| crystal | symmetry | system | method | remark | E_f [eV per atom] |
|---|---|---|---|---|---|
| Ba₂PtSi (barium platinum silicide) | Amm2, #38 | - | hybrid DFT (HSE06) | doubtful: it includes the strain energy of another functional's geometry | -0.7 |
| Ba2CuZn | Amm2 | - | DFT-PBEsol | - | -0.1 |
| Sc₂Ru₃Al intermetallic | Cmmm, #65 | - | hybrid DFT (HSE06) | doubtful: it includes the strain energy of another functional's geometry | -0.7 |
| Au3TaSeS3 | R3m | - | DFT (r2SCAN) | - | -0.4 |
| ordered InTe₀.₅Se₀.₅ | P3̄m1, #164 | ultrathin sheet, layer count 1 | SevenNet-0+D3(BJ) (machine-learned potential) | - | -0.3 |
| Hf₃Zn₃N (hafnium zinc nitride) | Fd3̄m, #227 | - | r2SCAN+SOC | doubtful: it includes the strain energy of another functional's geometry | -0.8 |
| CoVS₃ (cobalt vanadium sulfide) | P2₁/m, #11 | - | DFT (r2SCAN) | - | -0.8 |
| Sn₂OFBr | Cmme, #67 | - | SevenNet-l3i5 (machine-learned potential) | - | -1.5 |
| Mg₅Bi intermetallic | P6̄2m, #189 | - | OFR2 | doubtful: it includes the strain energy of another functional's geometry | 0.0 |
| Sb₄Sc₃BiSe₆Te₆ | Pm, #6 | - | PET-OMAD-S+D3(BJ) (machine-learned potential) | - | -0.7 |
| RhPt₂Ni₂Al₅ intermetallic | P4/mmm, #123 | - | hybrid DFT (HSE06) | doubtful: it includes the strain energy of another functional's geometry | -1.0 |
| TiNi3Al6 | Amm2 | - | DFT-PBEsol | - | -0.4 |
| Ca₂LaYGa₄Si₂Ge₂ | C2/m, #12 | - | MACE-MPA-0 (machine-learned potential) | - | -0.6 |
| MgCd₂ZnTeS₃ | Cm, #8 | - | DFT (LDA) | doubtful: it includes the strain energy of another functional's geometry | -0.8 |
| SrIn₂Ge₂O₈ | P3̄, #147 | - | rev-vdW-DF2 | doubtful: it includes the strain energy of another functional's geometry | -1.9 |
| SrB₂C₂ | I4/mcm, #140 | - | RPA@r2SCAN | - | -0.4 |
| OsGa₂ intermetallic | Fddd, #70 | - | BLYP | doubtful: it includes the strain energy of another functional's geometry | 0.1 |
| Ga3Al2As4Sb | Cm | - | PET-OMAD-S (machine-learned potential) | - | -0.3 |
| Mg₃Zn₃Se₄O₂ | R32, #155 | - | DFT (r2SCAN) | - | -1.1 |
| Sc₂Pt₂In intermetallic | P4/mbm, #127 | - | PET-OMat-S (machine-learned potential) | - | -1.0 |
| In₂GaAl₂B₃P₈ | P222, #16 | - | DFT (r2SCAN) | - | -0.2 |
| Yb2Co3NiSi4 | C222 | - | AM05 | doubtful: it includes the strain energy of another functional's geometry | -0.8 |
| CaPd₁₂Sn₃ intermetallic | P4/mmm, #123 | - | rev-vdW-DF2 | doubtful: it includes the strain energy of another functional's geometry | -0.5 |
| L12 VRh₃ | - | - | DFT (r2SCAN) | - | -0.4 |